Simulation summary

FeCoAs (P31m) | PBEsol+DMFT | largest paramagnetic-state d-shell local moment at long times: 1.850 μB | maximum instantaneous local moment of a d shell: 2.340 μB
Fe3RhPd2 (Cmmm), (100) surface, 7.5 Å film | DFT (r2SCAN) | work function Φ: 4.5 eV